{"compound": "a-InGaZnO₄ model prepared by cooling at 3 K/ps", "system": "In atom (bonded to 6 O; 3.28 Å from the defect) at an O vacancy (charge 0; the missing O was bonded to 3 In and 1 Zn; nearest metals Zn at 1.7 Å, In at 1.8 Å, In at 2.6 Å, In at 3.1 Å and In at 3.3 Å)", "method": "LAK on r2SCAN geometries", "remark": "such values missed their lab check, which had only other elements; a learned potential made the glass", "C_Q (e²qQ/h) of ¹¹⁵In [MHz]": -189}